DFT results

One impact of a neutral 15 eV He atom on bare W(100) (incident along the normal, on a line that passes 0.53 Å from W at the top and 1.73 Å from W 1.5 Å below the top, slab at 0 K, depths below the host's highest atom, negative above it) was studied in r²SCAN molecular dynamics (remark: one trajectory, not a mean), where its instantaneous depth of the bombarding particle 0.5 fs into the trajectory equals -3.47 Å, its instantaneous depth of the bombarding particle 2.9 fs into the trajectory equals -2.82 Å, its instantaneous depth of the bombarding particle 5.3 fs into the trajectory equals -2.17 Å, its instantaneous depth of the bombarding particle 7.8 fs into the trajectory equals -1.52 Å, its instantaneous depth of the bombarding particle 10.5 fs into the trajectory equals -0.97 Å and its instantaneous depth of the bombarding particle 11.5 fs into the trajectory equals -0.94 Å.